[HSE06 (partly with r²SCAN force constants) + T-matrix and Boltzmann transport] 4H-silicon carbide, substitutional Ge impurity at the C site, 4H, hex. C lattice site, uncharged, 1E+20 defects/cc (remark: the same calculation in r2SCAN missed its lab check): average phonon-defect scattering rate at 2 THz due to force-constant changes only = 0.077 ns⁻¹, average phonon-defect scattering rate at 3 THz due to force-constant changes only = 0.40 ns⁻¹, average phonon-defect scattering rate at 4 THz due to force-constant changes only = 1.4 ns⁻¹, average phonon-defect scattering rate at 6 THz due to force-constant changes only = 10 ns⁻¹, average phonon-defect scattering rate at 8 THz due to force-constant changes only = 120 ns⁻¹, average phonon-defect scattering rate at 12 THz due to force-constant changes only = 74 ns⁻¹